Pa2BaS6 in P-31m; r²SCAN+rVV10 shifted to the HSE06 gap; n_⊥c (λ = 589 nm): 2.66; c-axis refractive index at 589 nm: 2.39
Mn2SrSi2 in I4/mmm; r2SCAN meta-GGA; imaginary part of the interband dielectric function at 0.5 eV: 17; imaginary part of the interband dielectric function at 0.75 eV: 10; imaginary part of the interband dielectric function at 1 eV: 8.7; imaginary part of the interband dielectric function at 1.25 eV: 9.8; imaginary part of the interband dielectric function at 1.5 eV: 15; imaginary part of the interband dielectric function at 2 eV: 20
HoNaP4O12 in P2_1/c; r2SCAN meta-GGA; mean Na Bader volume: 8.9 Å³; mean Ho Bader volume: 12.8 Å³; mean P Bader volume: 2.8 Å³; mean O Bader volume: 15.6 Å³
Pt9PdZr2 in P4/mmm; r2SCAN meta-GGA; imaginary part of the interband dielectric function at 0.5 eV: 69; imaginary part of the interband dielectric function at 0.75 eV: 41; imaginary part of the interband dielectric function at 1 eV: 32; imaginary part of the interband dielectric function at 1.25 eV: 27; imaginary part of the interband dielectric function at 1.5 eV: 33; imaginary part of the interband dielectric function at 2 eV: 37
CaPt2GaAl in I-4m2; r2SCAN meta-GGA; absorption cross section per unit volume of a small sphere in water from 400 to 700 nm: 29 μm²/μm³; absorption cross section per unit volume of a small sphere in water from 700 to 1350 nm: 3.8 μm²/μm³
Ni2Rb2PoO6 in C2/m; r²SCAN+U; Rb-site V_zz: -12.7 ×10²¹ V/m²; Rb-site field-gradient asymmetry parameter: 0.20; Rb quadrupolar coupling constant C_Q (absolute value): 40.9 MHz; highest Rb NQR frequency: 20.6 MHz; Ni-site V_zz: 0.66 ×10²¹ V/m²; Ni-site field-gradient asymmetry parameter: 0.23
C4H8ClN in P2_1/c; r²SCAN+rVV10 shifted to the HSE06 gap; RI at 589 nm (19° from the c axis): 1.55; refractive index at 589 nm for light polarized along b: 1.58; n(589 nm) at 14° from the a axis: 1.76
Ga4RhNi3La2 in P-4m2; r2SCAN meta-GGA; n(Rh 4d) per atom summed over filled states: 8.4; occupied Rh 4d band center relative to the Fermi level: -2.71 eV; n(Ga 4s) per atom summed over filled states: 1.2; occupied Ga 4s band center relative to the Fermi level: -6.63 eV; n(Ga 4p) per atom summed over filled states: 2.2; occupied Ga 4p band center relative to the Fermi level: -2.81 eV
Al2NiY in Cmcm; r2SCAN meta-GGA; hyperbolic bandwidth: 0.00 eV; average interband contribution to Im(ε) in the 800–2500 nm range: 26
MgTiRhGa in F-43m; r2SCAN meta-GGA; n(Ti 3d) per atom summed over filled states: 3.0; VBM-referenced center of mass of the occupied Ti 3d partial DOS: -1.45 eV; n(Rh 4d) per atom summed over filled states: 8.4; VBM-referenced center of mass of the occupied Rh 4d partial DOS: -2.65 eV; n(Ga 4s) per atom summed over filled states: 1.3; VBM-referenced center of mass of the occupied Ga 4s partial DOS: -7.08 eV
PaSiB in P-6m2; r2SCAN meta-GGA; density of states at the Fermi energy including spin-orbit interaction: 0.45 per eV per atom
C16H12CdCl2N4O2 in C2/c; r²SCAN with spin–orbit coupling; spin-orbit-induced spin splitting in the valence band: 0.00 meV; spin-splitting coefficient α_VB: 0.00 eV Å; conduction-band spin splitting: 0.00 meV; conduction band spin splitting parameter α_c: 0.00 eV Å